SiF2/MoSi2(10-11) (hexagonal phase, Si termination); optB88-vdW//rev-vdW-DF2 (remark: the same calculation in rev-vdW-DF2 missed its lab check on binding energies); ΔG of adsorption at 200 °C and a pressure of 10 Pa, harmonic adsorbate model -0.81 eV; ΔG of adsorption at 300 °C and a pressure of 10 Pa, harmonic adsorbate model -0.55 eV; ΔG of adsorption at 400 °C and a pressure of 10 Pa, harmonic adsorbate model -0.30 eV
SiH2Br2(ads) on Mo(321); rev-vdW-DF2 (remark: this method missed its lab check on binding energies; some starts fell apart, so it may be short-lived); ΔG of adsorption at 200 °C and a pressure of 10 Pa, harmonic adsorbate model 0.20 eV; ΔG of adsorption at 300 °C and a pressure of 10 Pa, harmonic adsorbate model 0.44 eV; ΔG of adsorption at 400 °C and a pressure of 10 Pa, harmonic adsorbate model 0.68 eV
SiF3CH3(ads) on Ru(0001); optB88-vdW//rev-vdW-DF2 (remark: the same calculation in rev-vdW-DF2 missed its lab check on binding energies); ΔG of adsorption at 200 °C and a pressure of 10 Pa, harmonic adsorbate model 0.73 eV; ΔG of adsorption at 300 °C and a pressure of 10 Pa, harmonic adsorbate model 0.94 eV; ΔG of adsorption at 400 °C and a pressure of 10 Pa, harmonic adsorbate model 1.16 eV
SiHCl3(ads) on Rh(111); rev-vdW-DF2 (remark: this method missed its lab check on binding energies; some starts fell apart, so it may be short-lived); ΔG of adsorption at 200 °C and a pressure of 10 Pa, harmonic adsorbate model 0.64 eV; ΔG of adsorption at 300 °C and a pressure of 10 Pa, harmonic adsorbate model 0.87 eV; ΔG of adsorption at 400 °C and a pressure of 10 Pa, harmonic adsorbate model 1.10 eV
SiO(ads) on Ir(211); rev-vdW-DF2 (remark: this method missed its lab check on binding energies); ΔG of adsorption at 200 °C and a pressure of 10 Pa, harmonic adsorbate model -2.71 eV; ΔG of adsorption at 300 °C and a pressure of 10 Pa, harmonic adsorbate model -2.46 eV; ΔG of adsorption at 400 °C and a pressure of 10 Pa, harmonic adsorbate model -2.21 eV
SiH2Cl2 adsorbed on Co/Si-terminated CoSi(100); RPBE//rev-vdW-DF2 (remark: the same calculation in rev-vdW-DF2 missed its lab check on binding energies; some starts fell apart, so it may be short-lived); ΔG of adsorption at 200 °C and a pressure of 10 Pa, harmonic adsorbate model 0.55 eV; ΔG of adsorption at 300 °C and a pressure of 10 Pa, harmonic adsorbate model 0.81 eV; ΔG of adsorption at 400 °C and a pressure of 10 Pa, harmonic adsorbate model 1.07 eV
Ti(N(CH3)2)2Cl2 adsorbed on N/Ti-terminated TiN(100); rev-vdW-DF2 (remark: this method missed its lab check on binding energies); ΔG of adsorption at 200 °C and a pressure of 10 Pa, harmonic adsorbate model -1.55 eV; ΔG of adsorption at 300 °C and a pressure of 10 Pa, harmonic adsorbate model -1.17 eV; ΔG of adsorption at 400 °C and a pressure of 10 Pa, harmonic adsorbate model -0.80 eV
Al(CH3CH(CH2)CH3)2Br/Al3Sc(111) (Al/Sc termination); optB88-vdW//rev-vdW-DF2 (remark: the same calculation in rev-vdW-DF2 missed its lab check on binding energies); ΔG of adsorption at 200 °C and a pressure of 10 Pa, harmonic adsorbate model -0.57 eV; ΔG of adsorption at 300 °C and a pressure of 10 Pa, harmonic adsorbate model -0.27 eV; ΔG of adsorption at 400 °C and a pressure of 10 Pa, harmonic adsorbate model 0.03 eV